Formula	Space group	Functional	Mean distance from the Si site to its 6 nearest neighbours [Å]
Sn2Si3Se6	C2	r²SCAN	2.733